First-principles data

- Cs2AgBiBr6 in Fm-3m: HSE06@PBE calculated band gap 2.05 eV; vs experimental value: band gap 2.1 eV (double perovskite, indirect, approximate)
- Zr2FeSi3 in P63/mmc: LDA calculated band gap 0.00 eV
- Sr₃LaRuZnO₈ in Amm2: HSE06 calculated band gap 2.41 eV
- Co₄Ni₃Cu in P2/m, [010] axis strained uniaxially by +2%: r2SCAN calculated band gap 0.00 eV